Within r²SCAN+rVV10, Cs2TlScBr6 (R-3) is found to have an average volume of cesium atoms by Bader partitioning of 41.7 Å3, an average volume of thallium atoms by Bader partitioning of 30.5 Å3, an average volume of scandium atoms by Bader partitioning of 10.3 Å3 and an average volume of bromine atoms by Bader partitioning of 41.1 Å3. LuPtAs (P63/mmc) was studied in r²SCAN, where its R at λ = 450 nm equals 40 %, its R at λ = 550 nm equals 41 %, its R at λ = 633 nm equals 50 % and its R at λ = 650 nm equals 50 %. Within r²SCAN+rVV10, La8As3PS4 (R-3m) is found to have a DOS-weighted average of E − EF over occupied As 4p states of -2.52 eV, a P 3p electron count per atom (filled states) of 3.8, a DOS-weighted average of E − EF over occupied P 3p states of -2.59 eV, a S 3p electron count per atom (filled states) of 4.6 and a DOS-weighted average of E − EF over occupied S 3p states of -4.45 eV. Ca2YPt4Ge3 (P-4m2) was studied in r²SCAN, where its lightness in the CIE L*a*b* color space equals 73, its color coordinate a* equals -4, its CIELAB b* equals 5 and its chroma in the CIE L*a*b* colour space equals 6. Within r²SCAN, PrPt3B (P4mm) is found to have a formation enthalpy of -0.94 eV/atom. ScVN2 (R-3m) was studied in r²SCAN, where its nearest-neighbour bond length d(V–N) equals 2.12 Å and its nearest-neighbour bond length d(Sc–N) equals 2.19 Å. Within r²SCAN shifted to the HSE06 gap, KCdAu3(CN)6 (P312) is found to have a n(0) of 1.89, an ε_inf of 3.59, a n at 589 nm of 1.99, a long-wavelength refractive-index anisotropy of 0.111, a Δn(589 nm) of 0.046 and an Abbe number of 9.7. Within r²SCAN, ordered Ba0.5Sr0.5Au (P4/mmm) is found to have a Ba 5p electron count per atom (filled states) of 6.0, a DOS-weighted average of E − EF over occupied Ba 5p states of -14.30 eV, an Au 5d electron count per atom (filled states) of 9.9 and a DOS-weighted average of E − EF over occupied Au 5d states of -4.60 eV.